First-principles data

rev-vdW-DF2 run on reaction Ru(acac)3(g) + 15/2 O2(g) → Ru(s) + 6 CO2(g) + 9 CO(g) + 21/2 H2(g), acac: acetylacetonate (remark: this method missed its lab check, putting depositions too far uphill) finished: reaction energy (electronic) = -16.78 eV, reaction free energy ΔG(T = 200 °C, pi = 1 bar for each gas) = -30.32 eV, reaction free energy ΔG(T = 300 °C, pi = 1 bar for each gas) = -32.64 eV, reaction free energy ΔG(T = 400 °C, pi = 1 bar for each gas) = -34.96 eV
rev-vdW-DF2 run on the reaction Co(iPr-amd)2(g) + 2 SiH3Cl(g) → CoSi2(s) + 4 CH3CCH(g) + 2 CH3CN(g) + 8 H2(g) + N2(g) + 2 HCl(g), iPr-amd: N,N'-diisopropylacetamidinate (remark: this method missed its lab check, putting depositions too far uphill) finished: reaction energy (electronic) = 12.29 eV, reaction free energy ΔG(T = 200 °C, pi = 1 bar for each gas) = 0.62 eV, reaction free energy ΔG(T = 300 °C, pi = 1 bar for each gas) = -1.39 eV, reaction free energy ΔG(T = 400 °C, pi = 1 bar for each gas) = -3.41 eV
RPBE//rev-vdW-DF2 run on reaction Pt(CH3)2(cod)(g) + 29 H2O2(g) → Pt(s) + 10 CO2(g) + 38 H2O(g), cod: 1,5-cyclooctadiene (remark: this method missed its lab check, putting depositions too far uphill) finished: reaction energy (electronic) = -92.32 eV, reaction free energy ΔG(T = 200 °C, pi = 1 bar for each gas) = -104.72 eV, reaction free energy ΔG(T = 300 °C, pi = 1 bar for each gas) = -107.17 eV, reaction free energy ΔG(T = 400 °C, pi = 1 bar for each gas) = -109.55 eV
rev-vdW-DF2 run on the reaction MoH2Cp2(g) + 2/3 Si3H8(g) → MoSi2(s) + 2 CpH(g) + 8/3 H2(g) (remark: this method missed its lab check, putting depositions too far uphill) finished: reaction energy (electronic) = -1.71 eV, reaction free energy ΔG(T = 200 °C, pi = 1 bar for each gas) = -3.43 eV, reaction free energy ΔG(T = 300 °C, pi = 1 bar for each gas) = -3.78 eV, reaction free energy ΔG(T = 400 °C, pi = 1 bar for each gas) = -4.12 eV
r²SCAN+rVV10//rev-vdW-DF2 run on reaction Co(CO)3(NO)(g) + O3(g) → Co(s) + 3 CO2(g) + NO(g) (remark: this method missed its lab check, putting depositions too far uphill) finished: reaction energy (electronic) = -7.88 eV, reaction free energy ΔG(T = 200 °C, pi = 1 bar for each gas) = -8.89 eV, reaction free energy ΔG(T = 300 °C, pi = 1 bar for each gas) = -9.11 eV, reaction free energy ΔG(T = 400 °C, pi = 1 bar for each gas) = -9.32 eV
optB88-vdW//rev-vdW-DF2 run on reaction Ru(dmbd)(CO)3(g) + 6 AlH3(N(CH3)3)(g) → RuAl6(s) + 6 N(CH3)3(g) + 2 CH3CHCH2(g) + 3 CO(g) + 8 H2(g), dmbd: 2,3-dimethylbutadiene (remark: this method missed its lab check, putting depositions too far uphill) finished: reaction energy (electronic) = 1.65 eV, reaction free energy ΔG(T = 200 °C, pi = 1 bar for each gas) = -6.22 eV, reaction free energy ΔG(T = 300 °C, pi = 1 bar for each gas) = -7.76 eV, reaction free energy ΔG(T = 400 °C, pi = 1 bar for each gas) = -9.31 eV
rev-vdW-DF2 run on reaction Sc(N(CH3)2)3(g) + 3/2 Si2Cl6(g) → ScSi(s) + 2 SiCl4(g) + 3 CH3NCH2(g) + H2(g) + HCl(g) (remark: this method missed its lab check, putting depositions too far uphill) finished: reaction energy (electronic) = 3.41 eV, reaction free energy ΔG(T = 200 °C, pi = 1 bar for each gas) = 0.03 eV, reaction free energy ΔG(T = 300 °C, pi = 1 bar for each gas) = -0.56 eV, reaction free energy ΔG(T = 400 °C, pi = 1 bar for each gas) = -1.16 eV
rev-vdW-DF2 run on overall reaction TiF4(g) + 12 SiH2I2(g) = TiSi2(s) + 6 SiI4(g) + 4 SiH3F(g) + 6 H2(g) (remark: this method missed its lab check, putting depositions too far uphill) finished: reaction energy (electronic) = -0.75 eV, reaction free energy ΔG(T = 200 °C, pi = 1 bar for each gas) = -1.39 eV, reaction free energy ΔG(T = 300 °C, pi = 1 bar for each gas) = -1.49 eV, reaction free energy ΔG(T = 400 °C, pi = 1 bar for each gas) = -1.62 eV